Simulation summary

DFT (r2SCAN) predicts that B16 Co15 Ge1 (021) (space group Cm) (nonmagnetic calculation) has a surface energy per unit area of 1.8 J/m^2.
r2SCAN+rVV10 predicts that Ag1 Er1 Te2 (001) (space group P4̄2₁m) has a surface energy per unit area of 0.5 J/m^2.